First-principles data

With PET-OMAD-S (machine-learned potential), we obtain for a germanium substitutional on silicon in Zr2Si2TeSe in P4mm, tetragonal (1 in every 8 substituted) a substitution energy E_sub of 0.1 eV.

Calculations on a copper substitutional on cobalt in Co2BaP4 in I4/mmm, tetragonal (1 in every 8 substituted) with WC (remark: doubtful: it includes the strain energy of another functional's geometry) yield a substitution energy E_sub of 0.9 eV.

Calculations on a silver substitutional on beryllium in Zn3BeTe4 in P3m1, trigonal (1 in every 4 substituted) with r²SCAN yield a substitution energy E_sub of 1.0 eV.

With GGA-PBEsol, we obtain for a strontium substitutional on cesium in Hg3Cs2I8 in P1, triclinic (1 in every 4 substituted) (remark: doubtful) a substitution energy E_sub of -0.4 eV.

Calculations on a zinc substitutional on zirconium in scheelite-type zirconium orthogermanate (1 in every 8 substituted) with GGA-PBEsol yield a substitution energy E_sub of 11.0 eV.

Calculations on an yttrium substitutional on titanium in CoTiSi in P31m, trigonal (1 in every 9 substituted) with GGA-PBEsol yield a substitution energy E_sub of 1.3 eV.

With PET-OMat-S (machine-learned potential), we obtain for Ag substituting for Au in BaMg2Au2 in I4/mmm (1 in 10) a substitution energy E_sub of 1.0 eV.

Calculations on a titanium substitutional on scandium (site 2 of 2) in GaSc2YN4 in Pm, monoclinic (1 in every 8 substituted) with r²SCAN yield a substitution energy E_sub of 1.2 eV.

With BLYP, we obtain for a zinc substitutional on boron in silver metaborate in C2/m, monoclinic (1 in every 8 substituted) (remark: doubtful: it includes the strain energy of another functional's geometry) a substitution energy E_sub of 4.6 eV.

Calculations on a scandium substitutional on zirconium (4-fold site) in AlNi4Zr5 in P4/m, tetragonal (1 in every 15 substituted) with SevenNet-l3i5 (machine-learned potential) yield a substitution energy E_sub of -0.3 eV.

With PET-OMat-S (machine-learned potential), we obtain for a lead substitutional on germanium in Co2SrGeP in I4mm, tetragonal (1 in every 5 substituted) a substitution energy E_sub of 1.4 eV.

Calculations on a magnesium substitutional on antimony in famatinite-type Cu3SbSe4 (1 in every 4 substituted) with GGA-PBEsol yield a substitution energy E_sub of -1.6 eV.

Calculations on a manganese substitutional on iron in ZnFe4W in F-43m, cubic (1 in every 16 substituted) with r²SCAN yield a substitution energy E_sub of 0.1 eV.

With SevenNet-0 (machine-learned potential), we obtain for a gallium substitutional on zinc in ZnSc2O4 spinel (1 in every 4 substituted) a substitution energy E_sub of 0.4 eV.

Calculations on an oxygen substitutional on nitrogen (site 2 of 6) in ZrHf6CN6 in Cm, monoclinic (1 in every 18 substituted) with r²SCAN yield a substitution energy E_sub of -1.0 eV.

With DFT-LDA, we obtain for Ir substituting for W in hexagonal WSi2 in P6222 (1 in 9) (remark: doubtful: it includes the strain energy of another functional's geometry) a substitution energy E_sub of 1.7 eV.

With GGA-PBEsol, we obtain for a nickel substitutional on platinum in Al2PtRu in P4/mmm, tetragonal (1 in every 8 substituted) a substitution energy E_sub of 0.8 eV.

Calculations on a zinc substitutional on germanium (site 1 of 2) in Ti2Ge in P31m, trigonal (1 in every 9 substituted) with GGA-PBEsol yield a substitution energy E_sub of 2.1 eV.

With r²SCAN, we obtain for a magnesium substitutional on nickel in barium nickel trioxide in P6_3mc, hexagonal (1 in every 6 substituted) (remark: doubtful) a substitution energy E_sub of -0.1 eV.

Calculations on an aluminum substitutional on boron in silver tetracyanoborate in P-43m, cubic (1 in every 4 substituted) with MACE-MPA-0 (machine-learned potential) yield a substitution energy E_sub of 0.9 eV.

With PET-MAD-S 1.6 (machine-learned potential), we obtain for Si substituting for Al in Ti3Ir2NiAl3 in P-62m (1 in 9) a substitution energy E_sub of -0.3 eV.

With r²SCAN, we obtain for a chromium substitutional on bismuth in monoclinic TaBiBa2O6 (1 in every 4 substituted) a substitution energy E_sub of -2.4 eV.

With SCAN+rVV10, we obtain for a silicon substitutional on titanium in AgTi2 in I4/mmm, tetragonal (1 in every 18 substituted) (remark: doubtful: it includes the strain energy of another functional's geometry) a substitution energy E_sub of -0.5 eV.

Calculations on a lithium substitutional on gallium in Ga2S2Te in I4_1md, tetragonal (1 in every 12 substituted) with rSCAN (remark: doubtful: it includes the strain energy of another functional's geometry) yield a substitution energy E_sub of 0.5 eV.